Calculated properties

r²SCAN predicts that CaInSi (P3m1) has a volume per atom of 25.1 Å^3/atom. PBEsol predicts that ReNbSi (P-62m, no. 189) has a mass density of 11.60 g/cm3, an energy above the convex hull of competing phases of 6 meV atom⁻¹ and an electronic density of states at the Fermi level N(E_F) of 0.76 per eV per atom. r²SCAN gives TaMgBa2O6 (Fm-3m, no. 225) a root-mean-square band velocity at E_F of 1.91 10⁵ m/s, an unscreened plasma frequency along a of 1.82 eV, a b-axis plasma frequency of 1.82 eV and a c-axis plasma frequency of 1.82 eV. PBEsol gives Ru2Fe8TiSi9(11-20) (R-3m, no. 166) (no spin) a surface energy of 2.18 J/m². r²SCAN predicts that ordered Cd0.5Zn0.5O(110) (Pmn21, no. 31) has an ionisation energy of 5.55 eV. r²SCAN0 predicts that Lu8Zr5O22 (Amm2) has a volume per atom of 15.8 Å^3/atom. HSE06, on the structure from r²SCAN predicts that ordered Ba0.25Sr0.75MnO3 (R-3m, no. 166) has an ε_inf of 7.54. r²SCAN+U gives Hg3CuO4 (P-4, no. 81) (remark: the magnetic order is undecided) a largest atomic magnetic moment of 0.65 μ_B, a magnetisation μ_0M of 0.00 T and a ferromagnetic stabilization energy relative to the lowest competing magnetic order of -1 meV per magnetic atom. r²SCAN predicts that Pd3Ca7O12 (C2, no. 5) has a modulus of rigidity of 57 GPa and a Young's modulus E of 148 GPa. r²SCAN+rVV10 gives the (001) surface of MgHf3S6 (I41/amd) a surface energy of 0.56 J/m². r²SCAN+rVV10 predicts that Sn2HfS4 (Pnma, no. 62) has a formation energy of -1.02 eV per atom. r²SCAN+U predicts that hexagonal SrNiO3 (P63/mmc) has a formation energy of -1.85 eV per atom. r²SCAN gives BeCr3SiB4 (Imm2, no. 44) a formation energy of -0.34 eV per atom. r²SCAN+rVV10 predicts that K3SbTe3 (P213, no. 198) has a formation energy of -0.93 eV per atom. r²SCAN predicts that RuCoSi2 (P21, no. 4) has a bulk modulus B_0 of 221 GPa. r²SCAN+rVV10 gives Cu3Na3SeS2 (Pmmn, no. 59) a calculated Kane energy parameter of the lowest vertical band-to-band transition of 2.33 eV.